According to DFT (r2SCAN), half-Heusler LuNiBi (remark: without LO-TO splitting) has a top optical phonon of 177 cm-1. According to DFT (PBEsol), ZrSn3C4 (space group P-43m) (+1.5% uniaxial strain along [001]) (remark: without LO-TO splitting) has a top optical phonon of 689 cm-1. According to MACE-MPA-0 (machine-learned potential), a two-dimensional structure of CoBrCl (isotropic in-plane strain of +1%) (remark: without LO-TO splitting) has a top optical phonon of 197 cm-1. According to MACE-MPA-0 (machine-learned potential), Sr$_2$TiGeO$_6$ (space group Fm$\bar{3}$m) (remark: without LO-TO splitting) has a top optical phonon of 765 cm-1. At the PET-OMat-S (machine-learned potential) level, ordered Ta$_{0.5}$Nb$_{0.5}$C (space group P$\bar{6}$m2) (remark: without LO-TO splitting) shows a top optical phonon of 652 cm-1. According to DFT (PBEsol), TeO3 (space group R-3c) (+2.25% shear strain between [0001] and [11-20]) (remark: without LO-TO splitting) has a top optical phonon of 788 cm-1. According to DFT (PBE), Zr$_3$GeO$_8$ (space group Cmmm) (remark: without LO-TO splitting) has a top optical phonon of 756 cm-1. According to PET-MAD-S 1.6 (machine-learned potential), GaAlAsSb (space group R3m) (at 2 gigapascals) (remark: without LO-TO splitting) has a top optical phonon of 339 cm-1.